Computed values

| crystal | symmetry | functional | result |
|---|---|---|---|
| CaMgAu2 | P4/mmm | PET-OMAD-S (machine-learned potential) | elastic constant C44 35.20 GPa; Poisson's ratio (Hill average) 0.333; longitudinal speed of sound in a polycrystal 3.221 km/s; transverse speed of sound in a polycrystal 1.613 km/s; elastic Debye temperature 198.5 K |
| AgMg₃Sr₄ | P4/mmm | PET-OMAD-S (machine-learned potential) | elastic constant C44 19.01 GPa; Poisson's ratio (Hill average) 0.233; longitudinal speed of sound in a polycrystal 3.529 km/s; transverse speed of sound in a polycrystal 2.082 km/s; elastic Debye temperature 213.8 K |
| CoFe₆Pt | P4/mmm | PET-OMat-S (machine-learned potential) | elastic constant C44 108.5 GPa; Poisson's ratio (Hill average) 0.312 |
| Au₃RbSe₂ | P3̄m1 | vdW-DF | elastic constant C44 11.46 GPa; Poisson's ratio (Hill average) 0.277; longitudinal speed of sound in a polycrystal 1.802 km/s; transverse speed of sound in a polycrystal 1.001 km/s; elastic Debye temperature 106.0 K |
| HfZr2S3Se3 | R3 | PET-OMAD-S+D3(BJ) (machine-learned potential) | elastic constant C44 21.74 GPa; Poisson's ratio (Hill average) 0.216 |
| In₂SSi | P4̄m2 | PBE0+SOC | elastic constant C44 35.60 GPa; Poisson's ratio (Hill average) 0.286; longitudinal speed of sound in a polycrystal 4.567 km/s; transverse speed of sound in a polycrystal 2.499 km/s; elastic Debye temperature 276.2 K |
| Mo₃Ta₄ | R3m | SevenNet-0 (machine-learned potential) | elastic constant C44 32.35 GPa; Poisson's ratio (Hill average) 0.430; longitudinal speed of sound in a polycrystal 4.395 km/s; transverse speed of sound in a polycrystal 1.537 km/s; elastic Debye temperature 201.8 K |
| LaLuO2Te | I4mm | DFT-HSE06 | elastic constant C44 5.34 GPa; Poisson's ratio (Hill average) 0.359 |
| BaMg2Au | R3m | PET-OMAD-S (machine-learned potential) | elastic constant C44 10.46 GPa; Poisson's ratio (Hill average) 0.331; longitudinal speed of sound in a polycrystal 2.848 km/s; transverse speed of sound in a polycrystal 1.431 km/s; elastic Debye temperature 155.5 K |
| Mo₅TaTiW | P4₂/mmc | MACE-MPA-0 (machine-learned potential) | elastic constant C44 74.59 GPa; highest zone-centre vibration of the computed cell 263.0 cm⁻¹; energy of mixing from TaW2Mo5 and TaTi2Mo5 in the P42/mmc structure -33.77 meV/atom; Poisson's ratio (Hill average) 0.340; longitudinal speed of sound in a polycrystal 5.964 km/s; transverse speed of sound in a polycrystal 2.937 km/s |
| CNNb₂Zr₂ | P4mm | PET-OMat-S (machine-learned potential) | elastic constant C44 74.80 GPa; Poisson's ratio (Hill average) 0.285 |
| Mn₄P₂Sc | P4₂/mnm | SevenNet-l3i5 (machine-learned potential) | elastic constant C44 87.28 GPa; Poisson's ratio (Hill average) 0.351; longitudinal speed of sound in a polycrystal 6.694 km/s; transverse speed of sound in a polycrystal 3.209 km/s; elastic Debye temperature 463.9 K |